DFT results

* As vacancy near the heterointerface of In0.5Al0.5As grown pseudomorphically on In0.5Ga0.5As(001), 6.6 Å into In0.5Ga0.5As from interface no. 1, site having 2 Ga and 2 In atoms as bonding partners: HSE06 (remark: one site in one model) integrated spin density in charge state -2 1 μ_B, closest Ga···In approach across the vacancy at charge state -2 2.75 Å, highest Hirshfeld atomic spin density, on Ga, q = -2 0.16 μ_B
* WN (space group Pm-3m), Sb on W's site: r2SCAN partial charge on antimony from Bader analysis 1.28 e, atomic magnetic moment of antimony 0 μ_B, trace of the relaxation volume tensor 5.1 Å3, shortest antimony-nitrogen distance 2.19 Å
* GaAs, Nb on the Ga site (Nb_Ga), net charge +1, 1 unpaired e⁻, 1E20 defects/cc, free-carrier scattering omitted: r2SCAN + T-matrix and Boltzmann transport (remark: this method missed its lab check on dopants that give free carriers; the defect's scattering is probably a little low; leaves out scattering by the defect's spin or reorientation; sensitive to a small gap between the defect's levels) κ_L (300 K, defect IFC perturbation only) 24.2 W/mK
* reaction TiI4(g) + 4 SiH2Cl2(g) → TiSi2(s) + SiCl2(g) + SiI2(g) + 6 HCl(g) + 2 HI(g): ωB97M-V with measured sublimation enthalpies and rev-vdW-DF2's formation energy of the solid (remark: this method missed its lab check) reaction enthalpy at 298 K 7.47 eV
* Ni2Si (space group Pnma), Ar interstitial (Ar_i), lowest-energy site, relative to Ar gas: PBEsol on rescaled r2SCAN geometries (remark: not checked against measurements; the whole cell distorts with the interstitial, so it may depend much on the cell's size; the small cell strains the interstitial, raising its energy) dissolution energy neglecting zero-point vibrations 10.84 eV, solution energy including r2SCAN zero-point energy 10.88 eV
* monoclinic HfO2, Mg–Y defect pair (Mg_Hf–Y_Hf), charge 0, spin 1/2, about C1 symmetry, nucleus: Hf with 7 O at 2.09 to 2.26 Å, 3.1 Å from the atom with the most spin: HSE06 spin-up minus spin-down electron count in the atom's Voronoi cell -0.005 electrons, d-projected spin magnetization within the atom's PAW sphere -0.005 electrons
* bare Ru(0001), band of the Ru-O stretch of O bonded to C and Ru (2 modes per cell) at the reacting site after the step Cu(acac)2 → Cu(acac)* + acac*, 1.0 nm² cell: r2SCAN+rVV10 (remark: such values missed their lab check in r2SCAN+rVV10; the product may have lower forms) harmonic vibrational frequency of the band's lowest mode 328 cm-1, harmonic wave number of the uppermost mode in the band 342 cm-1
* hydroxylated α-cristobalite SiO2(101) with 4.9 single silanols per nm², reaction O-Ti(C5H5)(NMe2)2* + O3 → O-Ti(NMe2)2(C5H5O3)* (oxidant's insertion; following O-H* + TiCp(NMe2)3 → O-Ti(C5H5)(NMe2)2* + HNMe2; the grafted Ti is bonded to one O of the surface), 1.63 nm² surface cell: HSE06-D3(BJ)//r2SCAN+rVV10 (remark: not checked against measurements) ΔE_rxn from the separated reactants to the product -1.00 eV, E_rxn at the most stable site found (product vs. separated reactants) -1.28 eV
* amorphous In-Zn-O with In:Zn = 5:1, O atom (bonded to 2 In and 2 Zn; 2.91 Å from the defect) at an O vacancy holding two H (charge +2; as one H on metal and a hydroxyl; the missing O was bonded to 3 In; nearest metals In at 2.0 Å, In at 2.1 Å, In at 2.3 Å, Zn at 3.4 Å and In at 3.6 Å): HSE06 on r2SCAN geometries (remark: such values missed their lab check; a learned potential made the glass) C_Q (e²qQ/h) of ¹⁷O 2.86 MHz
* W diffusion along the Σ = 9 (114)[1-10] symmetric tilt boundary in body-centered cubic Mo: r2SCAN (remark: this method missed its lab check) relative energy of substitutional W, referenced to the most stable W state there 0.00 eV, energy of the W–vacancy pair on the Mo lattice sites above the W ground-state configuration there 1.67 eV, ΔE_int for W (interstitial or interstitialcy, relative to the most stable W state there) 1.61 eV
* Cl_i defect in amorphous In-Ga-Zn oxide, cation ratio In:Ga:Zn = 1:2:1, where the charge -1 state is a chloride ion with Cl bound to one In at 2.56 Å and another at 2.68 Å, Fermi energy at the conduction band edge, relative to half a Cl2 molecule: DD-PBE0 (remark: a learned potential made the glass; not checked against measurements; one site in one model) defect formation energy E^f[X^q] for q = -1 -1.77 eV
* amorphous Ga-Zn-O with Ga:Zn = 1:5, O atom (bonded to 1 Ga and 2 Zn; 3.68 Å from the defect) at an O vacancy (charge +2; the missing O was bonded to 1 Ga and 3 Zn; nearest metals Zn at 2.0 Å, Zn at 2.4 Å, Zn at 2.6 Å, Ga at 2.6 Å and Zn at 3.0 Å): r2SCAN (remark: such values missed their lab check; a learned potential made the glass) C_Q (e²qQ/h) of ¹⁷O 3.34 MHz, asymmetry parameter η of the electric field gradient tensor 0.58
* amorphous In-Ga-Zn-O (In:Ga:Zn = 1:3:6), In atom (neighbours O at 2.13, 2.14, 2.19 and 2.22 Å; nearest metal Zn at 3.23 Å; 2.28 Å from the defect) with the most spin in its sphere at an O vacancy holding one H (charge 0; as H on metal; the missing O was bonded to 3 In and 1 Zn; nearest metals Zn at 2.3 Å, In at 2.3 Å, In at 2.3 Å, In at 2.6 Å and In at 3.0 Å): HSE06 on r2SCAN geometries (remark: a learned potential made the glass; it may ionize in a larger cell; this form is never the stable one in HSE06) s-orbital spin population in the atom's PAW sphere 0.186 electrons, atomic p spin population (PAW sphere) 0.031 electrons, local d spin magnetization in the PAW sphere 0.005 electrons
* amorphous Ga-Zn-O with Ga:Zn = 1:2, O atom (bonded to 1 Ga and 3 Zn at 1.89 to 2.09 Å) (the 2nd highest in coupling of 3 such), pristine, quenched model 5: LAK on r2SCAN geometries (remark: such values missed their lab check; a learned potential made the glass) C_Q (e²qQ/h) of ¹⁷O 2.19 MHz
* sapphire (Al2O3), C on the Al site (C_Al), direction-averaged, q = -1, n_def = 1e20 cm⁻³, carrier-phonon scattering not included: r2SCAN + T-matrix and Boltzmann transport (remark: this method missed its lab check on dopants that give free carriers; the defect's scattering is probably a little low) phonon thermal conductivity at 200 K 50.6 W/mK, phonon thermal conductivity at 400 K 22.2 W/mK, phonon thermal conductivity at 600 K 15.1 W/mK
* diamond-cubic Ge (space group Fd-3m), Cu on Ge's site, at the measured lattice, charge 0, spin 1/2, about Cs symmetry, nucleus: Ge with 4 Ge at 2.45 to 2.48 Å, 3.95 Å from the atom with the most spin, mean of 2 alike: PBEsol on HSE06 geometries (remark: probably depends on the cell's size; sensitive to the k-mesh; the isotropic part lacks core polarization) isotropic component of the germanium-73 hyperfine tensor -2.24 MHz, b(⁷³Ge) (hyperfine tensor with A∥ = a + 2b) -0.89 MHz
* reaction Si3H8* → SiH3SiH2* + SiH3* on Si-terminated tetragonal WSi2(112) precovered with 4.8 CH3 per nm², surface cell area 1.24 nm²: RPBE//rev-vdW-DF2 (remark: the barrier may be too high, as the path starts above the reactants' lowest state; the layer rearranges into a higher form than its reference, and a lower one may exist; DFT didn't follow the whole path) transition-state energy relative to the gas-phase reactant 2.91 eV, TS energy shift, covered minus clean surface, gas-referenced 1.90 eV
* (0001) surface of AlN with three fluorine atoms for every four outermost aluminum atoms, surface Al atom (bonded to 3 N, and to C of the adsorbate; 1.9 Å below the adsorbate-free surface's top heavy atom) beside intact adsorbed SiMe3(NMe2), surface coverage 1.00 nm⁻²: r2SCAN on r2SCAN+rVV10 geometries (remark: the slab has an unscreened polarization field; a bond of the surface opens) ground-state partial charge on Al from Bader analysis 2.40 e, Bader atomic charge q(Al) in the core-hole final state, hole charge counted 2.61 e
* amorphous phase of Si4O5N2, reaction Si-O + H2 → Si-H + H-O of one molecule with one Si-O bond, site selected as typical, Si–O distance 1.63 Å, first shell of 2 O and 2 N for the attacked Si and 2 Si for the leaving O, Si–O–Si = 152°: PBE0-D3(BJ) on r2SCAN+rVV10 geometries (remark: a learned potential made the glass; the highest of 2 saddles) calculated zone-centre energy gap of the cell at the reaction's saddle point 5.79 eV
* RhAl (space group Pm-3m), Bi diffusion via vacancies, substitutional on the Al site, paired with V_Al: r2SCAN (remark: not checked against measurements) solute–vacancy binding energy (positive = attractive) 0.88 eV
* Ta2C (space group P-3m1), fluorine trapped by the tantalum vacancy, F in 3-fold Ta coordination: r2SCAN (remark: not checked against measurements) binding energy E_b between the vacancy and the F interstitial (zero-point vibrations omitted, positive if binding is favourable) 2.85 eV, interstitial F–vacancy binding energy including zero-point energy (positive = attractive) 2.89 eV
* H at an O vacancy site in amorphous Sn Zn oxide with Sn and Zn in the atomic ratio 1:2, site mean: HISS + transition-state theory with r2SCAN prefactors (remark: a learned potential made the glass; not checked against measurements) log10(k/s⁻¹) for the lowest-barrier M–H → hydroxyl conversion at 100 °C, q = +1 -2.0, log10(k/s⁻¹) for the lowest-barrier M–H → hydroxyl conversion at 250 °C, q = +1 2.3, log10(k/s⁻¹) for the lowest-barrier M–H → hydroxyl conversion at 400 °C, q = +1 4.8
* rutile GeO2 (P42/mnm) with Si/(Si+Ge) = 2.08% (7.5×10²⁰ cm⁻³), neutral dopants arranged periodically, fixed undoped r2SCAN cell, without spin-orbit interaction: r2SCAN (remark: not checked against measurements) conduction band velocity normalized to the undoped band's at the level one electron per dopant would reach (corrected for the dopant array's band folding) 1, unfolded CB spectral weight at E_F assuming 1 e⁻ per dopant 99 %, Si character of the conduction band at the Fermi level corresponding to one electron per dopant 0.4 %, wavefunction weight of the undoped conduction band on the replaced atom, at the nominal Fermi level for one electron per impurity atom 1.2 %
* Si vacancy near the interface of SiO2 on the (0001) and (000-1) faces of 4H-SiC, 4H-SiC(0001) Si-face/SiO2, interface no. 1, 0.7 Å on the semiconductor side: r2SCAN (remark: one site in one model; a metastable level in HSE06; the defect moves or rebonds away from this site; includes a wider rearrangement of the stack; its rebonding leaves an atom further out short of a bond; a broken-symmetry spin state; the same calculation in HSE06 missed its lab check) position of the 0/-1 charge transition level relative to the valence-band maximum of 4H-SiC 1.61 eV
* TiC(001)/P4mm-PbZr0.5Ti0.5O3(001)/TiC(001) capacitor under short-circuit boundary conditions, 17 cation planes thick, ending in PbO, ordered alloy, rock-salt TiC strained to fit the film, abrupt single-domain model: r2SCAN+rVV10 (remark: not checked against measurements) bulk ⟨Δz⟩ (mean out-of-plane polar cation–anion offset) 0.42 Å
* SiMe2(NMe2)2 adsorbed on bare TiN(111), ending in Ti, molecular adsorption, coverage 1.08 nm⁻²: vdW-DF2 (remark: at best metastable, as a reacted form is lower in r2SCAN+rVV10) shortest adsorbate–surface N–Ti distance 2.56 Å
* cubic Y2O3 (space group Ia-3), Al–Si defect pair (Al_Y–Si_Y), charge +1, C1 symmetry, local vibrational mode: the 4th highest of 5, mainly a stretch of O-Si: r2SCAN (remark: its lab check passed, but had no case like this) vibrational frequency in the harmonic approximation 738 cm-1, harmonic frequency with the defect's ²⁸Si replaced by ³⁰Si 732 cm-1, harmonic vibrational frequency with ¹⁸O substituted for ¹⁶O at an O site 1.69 Å from the defect Si atom 717 cm-1
* beta-Si3N4 (space group P63/m), Ge–H defect pair (Ge_Si–H_i), spin state with total moment 0 μB for defect charge +1 and 1 μB for defect charge 0: DD-r2SCAN (remark: it has rearranged away from the named sites; one charge is never the lowest (negative U); one vibration describes it poorly; from an extrapolated curve; such values missed their lab check) electron–phonon coupling strength (Huang–Rhys factor) in charge state 0, from the geometry of charge state +1 79
* Ni adatom on single-layer 1T-PtS2: r2SCAN+rVV10 d_min(adatom–S) at the lowest-energy adsorption site 2.17 Å, h_ad at the global-minimum site (zero at the clean surface's outermost atom) 0.99 Å, Bader charge at the lowest-energy site 0.47 e, magnitude of the adatom's Hirshfeld magnetic moment (spin only) at the lowest-energy site 0.00 μ_B
* TaN (space group P-62m), Ag diffusion via vacancies, Ta-site species + V_Ta pair, chemical-potential range cut off by elemental precipitation or spontaneous vacancies, stability against other compounds not imposed: optB86b-vdW on r2SCAN geometries (remark: the same calculation in r2SCAN missed its lab check; may not be converged with the cell's size; diffusion in real samples may be far faster) Ta-rich activation energy for diffusion via equilibrium vacancies 6.87 eV, N-rich activation energy for diffusion via equilibrium vacancies 4.19 eV
* wurtzite BeO (space group P63mc), vacancy of O next to a vacancy of O, charge -2: r2SCAN (remark: such values missed their lab check, which had only other elements; functionals differ on Be's initial-state shifts) initial-state ΔBE(Be 1s) vs. defect-free crystal (single atom at r = 0.9 Å from defect center) -2.36 eV, initial-state ΔBE(Be 1s) vs. defect-free crystal (single atom at r = 1.2 Å from defect center) -2.13 eV, Be 1s binding-energy shift from the defect-free crystal in the initial-state approximation (average of 2 atoms 2.0 Å from the defect center) -0.75 eV, Be 1s binding-energy shift from the defect-free crystal in the initial-state approximation (average of 2 atoms 2.6 Å from the defect center) -1.01 eV, initial-state ΔBE(Be 1s) vs. defect-free crystal (single atom at r = 2.8 Å from defect center) -1.73 eV, initial-state ΔBE(Be 1s) vs. defect-free crystal (single atom at r = 3.3 Å from defect center) -1.79 eV
* rhombohedral LaAlO3 (space group R-3c), As migration by the interstitial mechanism, path: the lowest for long-range travel, charge -1: r2SCAN (remark: rough, as the host's stress is far from linear; depends on the cell's size; a rival form or path lies close; not checked against measurements) ΔP_min, lowest principal value of the transition-state elastic dipole tensor less the orientational average of the ground-state one (P > 0 for expansion) 1.5 eV, intermediate principal component of the activation elastic dipole, saddle point minus orientation-averaged ground state (positive if it expands the crystal) 12.7 eV, maximum eigenvalue of the elastic dipole difference P_saddle − ⟨P_gs⟩, with ⟨ ⟩ the average over orientations (positive = expansive) 14.1 eV